compound & symmetry & system & functional & enthalpy of solution of Rh [eV] & heat of solution of rhodium at its solubility limit [eV] & volume change per Rh solute atom [Å³] \\
\hline
ScHf4N4 & I4/m, no. 87 & isolated Rh solute atom & DFT-r2SCAN & 0.97 & 2.58 & 3.5 \\
Ti5Si4 & Pnma & dilute Rh solute & DFT-r2SCAN & -1.11 & 0.38 & -5.7 \\